{"compound": "orthorhombic Ir₃AgCu₂Al₂", "space_group": "Pmmm, no. 47", "method": "AM05", "electronic DOS in a window of about ±0.2 eV centered on the Fermi energy [states/eV per atom]": 0.436}
{"compound": "TaIrCuAl5", "space_group": "P3m1", "method": "r²SCAN", "electronic DOS in a window of about ±0.2 eV centered on the Fermi energy [states/eV per atom]": 0.407}
{"compound": "TiRh7", "space_group": "Fm-3m", "system": "+2% biaxial strain in the (110) plane", "method": "r²SCAN", "remark": "doubtful: the k-mesh, or the interpolation on it, may be too coarse", "electronic DOS in a window of about ±0.2 eV centered on the Fermi energy [states/eV per atom]": 0.900}
{"compound": "tetragonal V₅RuGe₂", "space_group": "P4̄m2, no. 115", "system": "-2.4% [100] uniaxial strain", "method": "v2-sregTM", "electronic DOS in a window of about ±0.2 eV centered on the Fermi energy [states/eV per atom]": 0.545}
{"compound": "monoclinic Sc₃Au₂Al₄", "space_group": "C2/m, no. 12", "method": "r²SCAN", "electronic DOS in a window of about ±0.2 eV centered on the Fermi energy [states/eV per atom]": 0.563}
{"compound": "rock-salt USb", "method": "HSE06", "electronic DOS in a window of about ±0.2 eV centered on the Fermi energy [states/eV per atom]": 0.193, "DOS spin polarization near E_F [%]": 59.61, "largest atomic spin magnetic moment [μ_B]": 2.768, "lab value": "ordered moment 2.82 μB (NaCl type, for U, extrapolated to 0 K, neutron diffraction)"}
{"compound": "hexagonal WC", "space_group": "P-6m2", "system": "+1.5% biaxial strain in the (11-20) plane, other dimensions held", "method": "r2SCAN+SOC", "electronic DOS in a window of about ±0.2 eV centered on the Fermi energy [states/eV per atom]": 0.127, "E_strain [meV/atom]": 14.68, "mean biaxial stress (tension positive) [GPa]": 14.58}
{"compound": "orthorhombic Zr₃Ga₃Al₂", "space_group": "Pmmm, no. 47", "system": "(100)-plane biaxial strain: +0.75%", "method": "r2SCAN-L", "electronic DOS in a window of about ±0.2 eV centered on the Fermi energy [states/eV per atom]": 0.487, "E_strain [meV/atom]": 0.571, "mean biaxial stress (tension positive) [GPa]": 1.279}